First-principles data

crystal	theory	result
Σ17(410) grain boundary in Cu (structure 2)	LDA (VASP, on a learned potential's structure)	boundary energy 1.39 J/m²
a (10-15) grain boundary in Ru, second form	PET-MAD (a learned potential)	boundary energy 1.69 J/m²; excess volume 0.268 Å